Simulation summary

Crystal & Symmetry & Functional & Remark & Result \\
\hline
ordered Sn$_{0.5}$Ge$_{2.5}$C & Cmm2 & r²SCAN & - & DOS near E$_F$ (about ±0.2 eV) 0.116 states/eV per atom \\
CSi$_2$Ge$_3$ & Imm2 & r²SCAN & - & DOS near E$_F$ (about ±0.2 eV) 0.025 states/eV per atom \\
SrMgAuSi$_2$ & I-4m2 & r2SCAN+D3(BJ)-ATM & - & DOS near E$_F$ (about ±0.2 eV) 0.222 states/eV per atom \\
Nd$_3$SrN & Pm-3m & HSE & doubtful: the cells may be in different spin or electronic states, so their differences needn't come from the stated change & DOS near E$_F$ (about ±0.2 eV) 0.712 states/eV per atom; spin polarisation of the electronic states near the Fermi level 13.74 %; largest on-site spin moment 3.172 μB \\